Computed values

| formula | symmetry | case | method | remark | overall reaction energy per atom removed [eV] |
|---|---|---|---|---|---|
| bulk ScF3 | Pm-3m | etch reaction ScF3(s) + 3 CH4(g) → Sc(CH3)3(g) + 3 HF(g) | rev-vdW-DF2//r²SCAN+rVV10 | only r2SCAN+rVV10 has a lab check's verdict | 11.28 |